First-principles data

When an I atom (bonded to Si) of intact adsorbed SiI4 on bare NiSi(010), in the setting Pnma, whose b is the shortest axis (coverage 0.89 per nm²) is calculated with r2SCAN ΔSCF on r2SCAN+rVV10 geometries (remark: not checked against measurements; the thin slab distorts; the surface is metastable, as it has a lower form; partly dissociated, with a bond stretched by over 18%; at best metastable, as a reacted form is lower), the I 3d5/2 BE shift, initial-state part (adsorbate-free surface WF added, reference: I bonded to Si in gas-phase SiI$_4$) is 0.05 eV.